| formula | space group | system | theory | mean nearest-neighbour distance [Å] | slab thickness d between the centres of the outermost atoms [Å] | shortest interatomic contact [Å] |
|---|---|---|---|---|---|---|
| tetragonal Ag4 Cl5 Na1 | I4/mmm, no. 139 | (1 0 0) facet, thickness t = 7.7 Å | DFT (r2SCAN) | 2.674 | 6.334 | 2.620 |